formula  symmetry  case  functional  remark  result
monoclinic HfO2  P21/c  Al on Hf's site  r2SCAN with HSE06 band edges + a polaron self-interaction correction  a charge may not be stable; such peaks were too low in GaN; this method missed its lab check on levels  free-to-bound emission peak (radiative electron capture, initial q = 0) 3.28 eV
a-SiO2 with an OH site density of 4.1 sites/nm²  -  (cyclopentadienyl)tris(dimethylamido)hafnium adsorbed on a full inhibitor layer of HCOOH (bound by HCOOH + OH* → CHO2* + H2O; 4.1 per nm²), 1.45 nm² supercell  r2SCAN+rVV10  one patch of a glass that a learned potential made; the slab has a lower form  minimum Hf(molecule)–O(inhibitor) distance 3.73 Å; Δz of the precursor's Hf from the undisturbed layer's top heavy atom, positive above it 2.2 Å; net Bader charge on the adsorbed molecule 0.03 e
amorphous InGaZnO4 (cooled at 270 K/ps)  -  nearest metal to an H on metal at interstitial H (charge -1)  HSE06 on r2SCAN geometries  such values missed their lab check; a learned potential made the glass; some sites aren't minima in HSE06; some sites include a lasting rearrangement of the glass; most sites probably have a lower form  mean absolute ⁶⁷Zn quadrupolar coupling constant C_Q over 14 sites where that atom is Zn 23.6 MHz; 14-site minimum of the magnitude of C_Q = eQV_zz/h for Zn-67 where the atom in question is Zn 10.9 MHz; maximum magnitude of the ⁶⁷Zn quadrupolar coupling constant C_Q over 14 sites where that atom is Zn 49.5 MHz; standard deviation (1σ) of the magnitude of the ⁶⁷Zn quadrupolar coupling constant C_Q over 14 Zn sites 10.1 MHz; size of the quadrupole coupling C_Q of ⁶⁷Zn (mean over the 9 sites where it's bonded to 3 O and 1 H) 20.6 MHz; size of the quadrupole coupling C_Q of ⁶⁷Zn (mean over the 4 sites where it's bonded to 4 O and 1 H) 23.9 MHz
CsCl-type NiAl(110)–H–CsCl-type NiAl(110) junction with 6.9 H atoms per nm²  -  written bottom/top, parallel close-packed rows  RPBE  the same calculation in r2SCAN missed its lab check; an idealized interface; a lower structure may exist  smallest work of separation among the possible fracture planes 2.23 J/m^2
6-atom Cu cluster on β-Si3N4(0001) with 6.0 Si-H and 6.0 NH per nm²  -  unreacted on the surface  HSE06+D3(BJ)//r2SCAN+rVV10  the same calculation in r2SCAN+rVV10 missed its lab check; rests on an intact structure that is metastable against reacting with the surface; the flat form isn't level  energy of the heaped or upright form less the flat-lying form -0.52 eV
diamond-cubic Ge  -  divacancy (V2), at the measured lattice, charge -3, spin 1/2, about C1 symmetry, nucleus: Ge with 3 Ge at 2.48 to 2.52 Å, 3.29 Å from the atom with the most spin  HSE06 hybrid DFT  probably depends on the cell's size; sensitive to the k-mesh; the isotropic part lacks core polarization  ⁷³Ge A-tensor principal component with the smallest absolute value -124 MHz; intermediate-magnitude principal value of the ⁷³Ge hyperfine tensor -125 MHz; largest-magnitude principal value of the ⁷³Ge hyperfine tensor -143 MHz
polar orthorhombic (Pca21) Hf0.5Zr0.5O2 with Gd on 6.25% of the cation sites, Sc on 6.25% of the cation sites and compensating vacancies on 3.12% of the O sites  -  stress-free, one quasi-random Hf14Zr14Gd2Sc2O62 cell  HSE06 hybrid DFT  not checked against measurements; the polar phase is strongly distorted  B_VRH 195 GPa; polycrystalline shear modulus in the Hill approximation 88 GPa
CH3CH2CH2C* → CH3CH2CHC* + H* on Al/Ir-terminated IrAl(110)  -  -  rev-vdW-DF2  this method missed its lab check  barrier height from the adsorbed reactant to the transition state 0.67 eV